First-principles data

Task: estimate the HSE06-D3(BJ)//r²SCAN+rVV10 result for the reaction Zr(C2H5)3* + F* → Zr vacancy + ZrF(C2H5)3(g) at a top Zr atom (originally bonded to 6 F; already out on the surface, 6.4 Å from its lattice site) on fluorinated monoclinic ZrO2(-111), with 18.0 F per nm² (in a rebuilt form of the surface, 1.33 nm² cell) (remark: not checked against measurements; the last uptake includes an O atom's return to its site; the surface has many rebuilt forms, and lower ones may exist; the surface is metastable, as it has a lower form).
Answer: energy to desorb the etch product 2.57 eV